Simulation summary

We ran DD-r2SCAN on an O monovacancy in magnesium oxide (space group Fm-3m, no. 225) (total magnetic moment 0 μB for q = +2 and 1 μB for q = +1) and found that its generalised configuration coordinate offset ΔQ between the +2 and +1 charge states is 1.44 amu^½ Å and its maximum atomic displacement between charge states +2 and +1 is 0.10 Å.
When an O atom (in C5H2F6O2; bonded to C, and to Si of the surface; accepting an H bond from O) of reacted hexafluoroacetylacetone (enol) (inserted into a surface Si-Si bond) on silicon (100) surface in the 2×1 reconstruction with one fluorine atom bonded to each dimer atom (surface concentration Γ = 0.85 nm⁻²) is calculated with HSE06 ΔSCF on r2SCAN+rVV10 geometries (remark: not checked against measurements; other products may be lower), the O 1s binding energy shift with respect to O bonded to C in Hhfac vapor is -0.41 eV.
When Ga-site Ti complexed with Ga-site Ge in β-gallium oxide (space group C2/m, no. 12) (charge +1, spin 1/2, on the Ga site with 4 O at a mean 1.84 Å and the Ga site with 6 O at a mean 2.00 Å, about C1 symmetry, nucleus: Ga with 4 O at 1.83 to 1.87 Å, 3.45 Å from the atom with the most spin) is calculated with DD-PBE0 on HSE06 geometries (remark: rough, as it's sensitive to the k-mesh; the isotropic part lacks core polarization), the isotropic hyperfine parameter a(⁶⁹Ga) is 14.8 MHz and the axial hyperfine coupling constant b of ⁶⁹Ga (with A∥ = a + 2b) is 0.74 MHz.
We ran harmonic transition-state theory on RPBE//rev-vdW-DF2 on the reaction Ir(MeCp)(chd)* → Ir(chd)* + (MeCp)* on Ir(211) (chd: 1,3-cyclohexadiene) (remark: an adsorbate's ring lies on the surface, and has nearly left its metal) and found that its log10(k_f/s⁻¹) at 200 °C is 5.1, its log10(k_f/s⁻¹) at 300 °C is 6.5 and its log10(k_f/s⁻¹) at 400 °C is 7.4.
When P on Ge's site next to a vacancy of Ge in α-quartz GeO2 (space group P3121) (charge -1, atom: O with 1 P at 1.47 Å, 1.5 Å from the defect) is calculated with r2SCAN meta-GGA, the ground-state Bader charge of O is -1.48 e and the defect-induced change in the Bader charge on oxygen is -0.22 e.
We ran DD-PBE0 on self-trapped holes (a peroxide at charge +2) in amorphous In-Ga-Zn oxide (In:Ga:Zn = 1:1:2) (on atoms within a few Å of an O site at the top of the valence band, originally bonded to Zn at 1.95 Å, Zn at 2.02 Å, In at 2.12 Å, In at 2.35 Å, Fermi level at the conduction band minimum, against the perfect film) (remark: a learned potential made the glass; not checked against measurements, and a related check on crystals missed; one site in one model) and found that its charged-state formation energy (q = +2) is 4.18 eV.
We ran r2SCAN+rVV10 on the reaction O-SiHMe2* + NH3 → O-SiMe2(NH2)* + H2 (co-reactant's ligand exchange; following O-H* + SiH2Me2 → O-SiHMe2* + H2; the grafted Si is bonded to one O of the surface) on α-cristobalite SiO2(101) with 4.9 single silanols per nm² (1.63 nm² cell) and found that its TS bond length of the new Si-N bond is 1.88 Å, its TS bond length of the new H-O bond is 1.72 Å, its H–H separation in the transition state (bond formed in the reaction) is 1.11 Å, its TS bond length of the scissile N-H bond is 1.05 Å, its TS bond length of the scissile O-H bond is 1.12 Å and its TS bond length of the scissile Si-H bond is 2.03 Å.
We ran transition-state theory with Eckart tunneling on CCSD(T)//ωB97X-D3(BJ) on the homogeneous gas-phase protolytic reaction between Ru(OH)2F3 and H2O producing Ru(OH)3F2 and HF (remark: the same calculation in ωB97M-V missed its lab check on rates; its basis overbinds saddles with such heavy atoms, so the barrier is probably too low) and found that its decadic logarithm of the reaction rate constant in cm³ per molecule per second at 100 °C in the high-pressure limit is -14.2, its decadic logarithm of the reaction rate constant in cm³ per molecule per second at 200 °C in the high-pressure limit is -14.1, its decadic logarithm of the reaction rate constant in cm³ per molecule per second at 300 °C in the high-pressure limit is -14.0 and its decadic logarithm of the reaction rate constant in cm³ per molecule per second at 400 °C in the high-pressure limit is -13.9.